Computed values

r²SCAN run on Ti7Co6Sn7 in R3 finished: shear modulus μ = 56 GPa, elastic modulus = 144 GPa
GGA-PBEsol run on Bi16 Te23 in C2/m, no. 12 finished: formation energy from the elements = -0.17 eV atom⁻¹
r²SCAN run on magnesium dicarbide in P4_2/mnm, no. 136 finished: density = 2.10 g/cm³, atomization energy per atom = 5.34 eV atom⁻¹ [measured: density 2.07 g/cm³ (tetragonal)]
r²SCAN run on Ge1 Lu12 O42 Si1 Zr10 (111) surface in Cm, no. 8 finished: surface energy = 1.31 J m⁻²
r²SCAN run on alpha-strontium metatantalate (201) surface finished: IP = 6.00 eV
r²SCAN run on As2 Be1 Ga1 Li1 in P-4m2, no. 115 finished: density = 4.53 g/cm³, decomposition energy (negative if stable) = 38 meV atom⁻¹, atomization energy per atom = 3.28 eV atom⁻¹
r²SCAN run on rock-salt zinc monoxide finished: formation energy from the elements = -1.53 eV atom⁻¹ [measured: ZnO (P63mc): formation enthalpy -350.46 kJ/mol, or -1.8161 eV/atom (single crystal, 298.15 K, calorimetry)]
r2SCAN+rVV10 run on Al1 Ge1 Na1 Se4 in I222, no. 23 finished: volume per atom = 26.3 Å³/atom
r2SCAN+rVV10 run on Cs8PdI6 in Pm-3m, (221) surface finished: surface energy = 0.21 J m⁻²
an independent-particle absorption spectrum (r2SCAN, shifted to HSE06's gap) run on Cu1 Li11 Nb4 O48 Te8 Zr4 in P1, no. 1, gap: HSE06, wavelength: 589, thickness: 500 finished: computed optical absorption edge minus bandgap = 0.34 eV, index of refraction at 589 nm = 2.14, birefringence value (Δn) at λ = 589 nm = 0.074
r²SCAN run on Ag4 Al7 Ga1 Na4 O16 (02-23) surface in P3m1, no. 156 finished: surface energy = 1.12 J m⁻²
r²SCAN run on Ir15 Mo5 Os4 in P-3m1, no. 164 finished: net spin moment = 0.00 Bohr magnetons per atom